First-principles data

Ni45Al30C25 in the amorphous state, generated by melt quenching
functional: DFT (PBEsol)
remark: some light atoms bonded to each other; not fully relaxed; a learned potential made the glass
characteristic distance from C to its nearest C neighbour: 1.40 Å
typical interatomic distance from carbon to the closest aluminum: 2.16 Å
typical interatomic distance from carbon to the closest nickel: 1.91 Å
characteristic distance from Al to its nearest Al neighbour: 2.74 Å
typical interatomic distance from aluminum to the closest nickel: 2.38 Å
characteristic distance from Ni to its nearest Ni neighbour: 2.46 Å